{"formula": "Ta₂NbTe₆ (tantalum niobium telluride)", "sg": "Cm", "case": "(010)-oriented surface, 3.6 Å thin film", "xc": "GGA-PBE", "E_surf [J/m2]": 0.4}
{"formula": "MgCuZn4O6", "sg": "P3m1", "xc": "GGA-PBE", "maximum spin magnetic moment on a single atom [Bohr magnetons]": 0.307}
{"formula": "zinc-blende GaN", "sg": "F-43m", "case": "(110) surface, 4.8 Å film", "xc": "HSE", "calculated band gap [eV]": 2.3, "measured": "bulk GaN (cubic, F-43m): band gap = 3.3 eV"}
{"formula": "Al₃AsP₂O₁₂", "sg": "C2", "xc": "revPBE+D3(BJ)", "remark": "doubtful: it includes the strain energy of another functional's geometry", "enthalpy of mixing ΔH_mix from the P3121 end members AlAsO₄ and AlPO₄ [meV/atom]": 0.898}
{"formula": "LaRhGe₃ (lanthanum rhodium germanide)", "sg": "I4mm", "case": "(100)-oriented surface, 6.7 Å thin film", "xc": "GGA-PBE", "mean distance to the closest neighbouring atom [Å]": 2.599, "film thickness measured between the outermost atomic centers [Å]": 4.683, "min. internuclear distance [Å]": 2.381}
{"formula": "Sb₂AsPO₁₀", "sg": "C2", "xc": "SevenNet-l3i5 (machine-learned potential)", "E_f [eV atom⁻¹]": -1.5}
{"formula": "(112̄0)-oriented La₂CCl surface", "sg": "R3̄m", "case": "3.8 Å thin film", "xc": "SevenNet-l3i5 (machine-learned potential)", "E_surf [J/m2]": 0.3}
{"formula": "CaCuO2", "sg": "P4/mmm", "case": "Ag substituting for Cu, 25% Ag", "xc": "GGA-PBE", "lattice parameter a [Å]": 3.956, "c [Å]": 3.191, "⟨d_NN⟩ (dopant site, 4-fold coordination) [Å]": 2.094, "volume change per atom [%]": 3.873}
{"formula": "Bi₂Te₂Se", "sg": "R3̄m", "case": "isolated sheet, 1-layer", "xc": "DFT-LDA", "calculated band gap [eV]": 0.8, "measured": "bulk Bi2Te2Se (R-3m): band gap = 0.3 eV"}
{"formula": "Li₂PtSb (lithium platinum antimonide)", "sg": "F4̄3m", "case": "(110)-oriented surface, 9.0 Å thin film", "xc": "GGA-PBEsol", "N(E) within ~0.2 eV of E_F [states/eV per atom]": 0.308}
{"formula": "(110)-oriented CsCl-type RuTi surface", "case": "6.5 Å thin film", "xc": "r2SCAN+rVV10", "remark": "doubtful: it includes the strain energy of another functional's geometry", "E_surf [J/m2]": 3.1}
{"formula": "BaAl₂TiO₆ (barium aluminum titanium oxide)", "sg": "R3̄", "xc": "GGA-PBE", "remark": "doubtful", "directionally averaged hole effective mass (harmonic mean) [m0]": 1.671}
{"formula": "lonsdaleite-type Sn", "xc": "DFT-LDA", "N(E) within ~0.2 eV of E_F [states/eV per atom]": 0.050}
{"formula": "SrPbTi₂O₆ (strontium lead titanium oxide)", "sg": "Fm3̄m", "xc": "GGA-PBEsol", "remark": "doubtful: the cell and its end members may not have kept one structure", "enthalpy of mixing ΔH_mix from the Pm3̄m end members SrTiO₃ and PbTiO₃ [meV/atom]": -0.822}
{"formula": "Mg4ZnO5", "sg": "R-3m", "case": "Cu substituting for Zn, 1 in 4", "xc": "MACE-MPA-0 (machine-learned potential)", "substitutional energy [eV]": 1.9}
{"formula": "(110)-oriented sphalerite-type CdSe surface", "case": "10.8 Å thin film", "xc": "DFT-LDA", "ionization potential [eV]": 5.9, "measured": "CdSe (phase not stated): ionisation energy = 6.62 eV (single crystal, (110) face, 1x1 surface)"}
{"formula": "Cs₂ZrPAs", "sg": "Immm", "xc": "optB88-vdW", "N(E) within ~0.2 eV of E_F [states/eV per atom]": 1.161}
{"formula": "MgCdSn₂O₆ (magnesium cadmium tin oxide)", "sg": "R3", "xc": "GGA-PBEsol", "Hill shear modulus [GPa]": 61.07, "polycrystalline Young's modulus (Hill) [GPa]": 160.6, "second-order elastic constant C11 [GPa]": 276.9, "second-order elastic constant C12 [GPa]": 133.3}
{"formula": "Hg₂ZnTe₂S", "sg": "Cm", "xc": "Stillinger-Weber (force field)", "Hill shear modulus [GPa]": 18.32, "polycrystalline Young's modulus (Hill) [GPa]": 49.38, "highest Gamma-point phonon wavenumber of the calculated cell [cm-1]": 398.1, "enthalpy of mixing ΔH_mix from the Imm2 end members Hg₂ZnTe₃ and Hg₂ZnS₃ [meV/atom]": 14.91, "VRH Poisson's ratio": 0.348, "polycrystalline P-wave velocity [km s⁻¹]": 3.286}
{"formula": "Sr2HfZrO6", "sg": "P4/mmm", "xc": "PET-OMat-S (machine-learned potential)", "B_0 [GPa]": 157}
{"formula": "Pt₃Zn₃Ge₂ (platinum zinc germanide)", "sg": "Pm", "case": "In_{Zn} (next to 5 Pt and 1 Zn), 1-in-12 replacement", "xc": "GGA-PBEsol", "N(E) within ~0.4 eV of E_F [states/eV per atom]": 0.307}
{"formula": "CdBiO₂Cl", "case": "neutral V_{Cd} in a sheet, 20-atom supercell", "xc": "GGA-PBEsol", "thickness between the outermost atoms [Å]": 6.062, "avg. 1NN radial relaxation around the defect (+ outward, − inward) [Å]": 0.343, "maximum host-atom displacement Δr_max [Å]": 1.827}
{"formula": "hexagonal MnNiGe", "sg": "P63/mmc", "case": "(11-20) surface, 8.2 Å film", "xc": "DFT-LDA", "remark": "doubtful: it includes the strain energy of another functional's geometry", "E_surf [J/m2]": 2.0}
{"formula": "Mo₂SeS₃", "sg": "Cm", "case": "isolated sheet, 1-layer", "xc": "r2SCAN+rVV10", "remark": "doubtful", "EA [eV]": 3.9}